{"formula": "amorphous AlN", "case": "reaction Al-N + H2 → Al-H + H-N of one molecule with one Al-N bond, at one 2.04 Å bond picked for a low transition state, with the attacked Al bonded to 4 N, and the leaving N to 4 Al at angles of 87°, 114° and 116° to the bond, with the molecule beside it, before it reacts", "xc": "r2SCAN+rVV10", "remark": "a learned potential made the glass", "Bader charge on the attacked Al atom [e]": 2.40, "atoms-in-molecules (AIM) net charge of the leaving nitrogen [e]": -2.36, "Bader charge on the attacking H atom of the molecule [e]": -0.04, "net Bader charge on the transferring H [e]": -0.04}
{"formula": "Al2O3 (amorphous)", "case": "reaction Al-O + NH3 → Al-NH2 + H-O of one molecule with one Al-O bond, at the saddle point for one 1.83 Å bond chosen for a low-lying saddle, Al under attack bound to 5 O, departing O bound to 3 Al at 118° and 148° from the bond", "xc": "r2SCAN+rVV10", "remark": "a learned potential made the glass; other bonds change too", "Bader charge on the attacked Al atom [e]": 2.51, "atoms-in-molecules (AIM) net charge of the leaving oxygen [e]": -1.56, "AIM charge on the nitrogen atom from the reactant molecule [e]": -1.58, "net Bader charge on the transferring H [e]": 0.63}